First-principles data

When HgSe (F-43m) is measured, the ionisation energy is 5.8 eV (photoelectric threshold). We ran r²SCAN+rVV10 on a nanosheet of mercury selenide HgSe [Pnma, #62] (2 ML) and found that its IP is 5.28 eV.